Crystal; Space group; Theory; Volume [Å³/atom]
Ca2LaPd2; R-3; r²SCAN; 27.1
NaHgSb; P63/mmc; r2SCAN+rVV10; 28.2